{"compound": "Al2Ga2N3As", "space_group": "Cm", "system": "lattice fixed to that of Ga2Al2N3P", "method": "GGA-PBEsol", "mean density of states in a window of roughly ±0.2 eV centred on E_F [states/eV per atom]": 0.070}
{"compound": "InNi2CoSb", "space_group": "P-6m2", "system": "-0.75% uniaxial strain parallel to [1-100]", "method": "GGA-PBEsol", "mean density of states in a window of roughly ±0.2 eV centred on E_F [states/eV per atom]": 0.881, "strain energy E_s [meV per atom]": 0.382, "uniaxial stress (tension positive) [GPa]": -1.085}
{"compound": "Cu3Bi", "space_group": "P63/mmc", "method": "r²SCAN", "mean density of states in a window of roughly ±0.2 eV centred on E_F [states/eV per atom]": 0.289}
{"compound": "Mg2Zr4CN", "space_group": "P-3m1", "method": "SCAN", "mean density of states in a window of roughly ±0.2 eV centred on E_F [states/eV per atom]": 0.624}